DFT results

Calculations on AlBN2 (space group R3m) (-0.75% uniaxial strain along [0001]) with DFT (PBEsol) (remark: without LO-TO splitting) yield a maximum zone-center phonon frequency (no LO-TO splitting) of 1165 1/cm.

With N12, we obtain for Nb3V3C2N4 (space group P3m1) a computed E_gap of 0.00 eV.

Calculations on KAcSeTe (space group R3m) with hybrid DFT (HSE06) yield a computed E_gap of 2.75 eV.

With hybrid DFT (HSE06), we obtain for Ba3Au2Zn2As4 (space group P-3m1) (+1.5% uniaxial strain along [1-100]) a cell volume per atom of 26.5 Å3/atom.